HfRhIrAl (I-4m2) by r2SCAN => plasma frequency ω_p 4.95 eV, √⟨v_F²⟩ 8.31 ×10⁵ m/s, ρ·λ 16.8 ×10⁻¹⁶ Ω m², minimum plasma energy ħω_p 1.21 eV, Drude plasma energy (maximum over directions) 8.41 eV, resistivity scaling figure of merit ρλ for the best axis 5.90 ×10⁻¹⁶ Ω m²